Calculations on tetragonal MgNi<sub>6</sub>Ga (space group P4/mmm) (at the lattice parameters of MgPt<sub>6</sub>Ga) with HSE06 hybrid DFT yield a density of states within about 0.2 eV of the Fermi energy of 0.457 states/eV per atom, a spin polarization ratio near the Fermi energy of -40.44 % and a maximum site-projected spin moment of 0.752 μ_B.
Calculations on cubic Na<sub>2</sub>LiFeH<sub>6</sub> (space group Fm-3m) with r2SCAN+SOC yield a density of states within about 0.2 eV of the Fermi energy of 0.460 states/eV per atom, a maximum site-projected spin moment of 1.130 μ_B and a maximum magnitude of the site-projected orbital moment of 0.178 μ_B.
With r2SCAN meta-GGA, we obtain for tetragonal Sc<sub>5</sub>Rh<sub>4</sub>Cu (space group P4/mmm) a density of states within about 0.2 eV of the Fermi energy of 0.403 states/eV per atom.
Calculations on Ni2W2Si3Ge (space group P4mm) with WC yield a density of states within about 0.2 eV of the Fermi energy of 0.766 states/eV per atom.